When a substitutional Ca impurity at the Pb site (Ca_Pb) in tetragonal lead(II) titanate is calculated with DD-RSH-CAM, the Ca–O nearest-neighbour bond length for charge 0 is 2.38 Å and the displacement of Ca from the lattice site in charge state 0 is 0.10 Å.